DFT results

RuNiAl₃ (space group I4mm) by SevenNet-l3i5 (machine-learned potential) → ΔHf -0.6 eV atom⁻¹
ordered GaAs₀.₇₅P₀.₂₅ (space group P-43m) by DFT (PBEsol) → ΔHf -0.3 eV atom⁻¹
SnSi₂O₆ (space group C2) by SevenNet-0 (machine-learned potential) → ΔHf -2.3 eV atom⁻¹
ZrTaW₂Si₈ (space group C222) by DFT (PBEsol) → ΔHf -0.4 eV atom⁻¹